gaseous Ta(NtBu)(NH2)⁺, doublet, cation of: amido(tert-butylimido)tantalum by ωB97X-D3(BJ) → charge on the Ta atom from Hirshfeld population analysis (HPA) 0.95 e, total Hirshfeld charge of the NC(CH₃)₃ imido fragment 0.01 e, Hirshfeld charge of the amido ligand 0.04 e, unpaired spin population on tantalum from Hirshfeld analysis 1.02, Hirshfeld ρ_spin(NtBu) -0.02, net spin population on the amido moiety in the Hirshfeld scheme 0.00
substitutional Ta on the Zr site in freestanding 1T-ZrSe₂ monolayer by r2SCAN+rVV10 → thermodynamically stable charge state with the Fermi level at mid-gap 1 e
monoclinic hafnium(IV) oxide, Si on the Hf site, μ_tot(q = +1) = 1 μB, μ_tot(q = 0) = 0 μB by HISS (remark: such values missed their lab check) → classical (Franck-Condon) emission energy for radiative electron capture at charge +1 3.80 eV
the gas-phase reaction CH3C(NH)NH2 → CH2C(NH)NH2 + H by r2SCAN-D4//PBE0-D3(BJ) (remark: not checked against measurements) → reaction enthalpy at 298 K 377.5 kJ mol⁻¹